We ran ωB97M-V//ωB97X-D3(BJ) on gaseous ZrCp(NMe2)2 (name: (cyclopentadienyl)bis(dimethylamido)zirconium) (remark: not checked against measurements; a ground state's spin is unsure; more diffuse functions might bind the anion more; the ion is at best metastable) and found that its adiabatic electron affinity is -0.01 eV and its vertical detachment energy (VDE) of the anion is 0.07 eV.
We ran rev-vdW-DF2 on the decomposition of surface-bound CCO to surface-bound C2 and oxygen adatom on Co(0001) (remark: this method missed its lab check) and found that its reaction barrier measured from the adsorbed reactant is 1.89 eV.
When the reaction Ru(CH3)Cp(CO)2* → Ru(cyclo[CCHCHCHCH])(CH3)(CO)2* + H* on Ru(0001) is calculated with harmonic transition-state theory on RPBE//rev-vdW-DF2 (remark: it probably has a faster way to split), the log10 of the forward rate constant in s⁻¹ at 200 °C is 10.0, the log10 of the forward rate constant in s⁻¹ at 300 °C is 10.4, the log10 of the forward rate constant in s⁻¹ at 400 °C is 10.8, the log10(k_rev/s⁻¹) at 300 °C, per site at unit coverages is -1.2 and the log10 of the reactive uptake coefficient per gas-surface collision at T = 300 °C is -5.1.
When a Pca2_1 ZrO2 (100) slab in vacuum (6 cation layers) (polar axis [001], H2O-covered surfaces (3 H2O/26 Å² each)) is calculated with one-shot HSE06 on r²SCAN+rVV10 orbitals and geometries (remark: not checked against measurements; some molecules are loosely bound and turn easily; sensitive to the arrangement of H; the k-mesh can miss a band edge), the bulk-based electron affinity of the surface with the higher vacuum level is 1.70 eV and the electron affinity from the bulk CBM at the surface with the lower vacuum level is 1.66 eV.
We ran rev-vdW-DF2 on CH3CCH2 adsorbed on Ni-terminated δ-Ni2Si(100) (axes b < a < c) and found that its nearest surface Ni distance from adsorbate C is 2.08 Å, its nearest surface Si distance from adsorbate C is 1.91 Å, its d_max(C-H) within the adsorbate is 1.10 Å and its d_max(C-C) within the adsorbate is 1.51 Å.
When oxygen vacancy near the interface of (1-100)-oriented GaN with SiO2 (a-SiO2, distance to interface 2: 2.2 Å, site coordination: 2 Si, EF = E_VBM(GaN), reference: O2 molecule) is calculated with HSE06 (remark: one site in one model; not checked against measurements), the formation energy, charge state +2 is 3.03 eV, the formation energy, charge state +1 is 3.98 eV and the formation energy, charge state 0 is 4.92 eV.
We ran LDA on Be-substituted wurtzite ZnO (25% cation-site substitution) ((0001) thin film under 0% biaxial strain, one quasirandom Zn36Be12O48 supercell) (remark: the same calculation in HSE06 missed its lab check) and found that its theoretical Eg (counting any defect levels) is 1.69 eV.
We ran PBE0-D3(BJ) on r²SCAN+rVV10 geometries on the reaction Nb-O + H2O → Nb-OH + H-O of one molecule with one Nb-O bond in a-Nb2O5 (representative scissile bond of 1.91 Å, attacked Nb center 5-fold coordinated by O, departing O 2-fold by Nb with a bond angle of 151°) (remark: a learned potential made the glass) and found that its theoretical HOMO–LUMO gap at Γ of the initial molecule-free cell is 5.09 eV and its theoretical Γ–Γ gap of the periodic cell at the reactant-complex geometry is 5.06 eV.
We ran PBE0-D3(BJ)//ωB97X-D3(BJ) on electron-attachment-induced NH2 loss from gas-phase GaH(NH2) giving GaH⁻ (remark: not checked against measurements) and found that its thermochemical onset at 0 K is 1.99 eV.
We ran r2SCAN on Ag substituting for Ni at the Σ3 (112)[1-10] symmetric tilt grain boundary in CsCl-type NiAl (substituting for Ni 1.3 Å from the boundary plane, one solute atom per 0.80 nm²) (remark: not checked against measurements) and found that its ΔE_seg from a substitutional site in bulk NiAl (negative = attractive) is -0.35 eV.
When the reaction BBr2I(g) → BBr2(g) + I(g) is calculated with r²SCAN-D4//ωB97X-D3(BJ) (remark: not checked against measurements), the BDE at 0 K is 3.26 eV.
When the band of the O-H stretch of hydrogen-bonded OH2 bonded to Ga (the 5th highest in wavenumber of 5 such; one mode per cell) on OH/H2O-terminated GaN(0001) (3:1 ratio, all surface Ga atoms capped) (1.0 nm² supercell) is calculated with r²SCAN+rVV10 (remark: the slab has an unscreened polarization field), the harmonic vibrational wavenumber ν̃ is 2663 cm-1 and the harmonic frequency with H replaced by D is 1950 cm-1.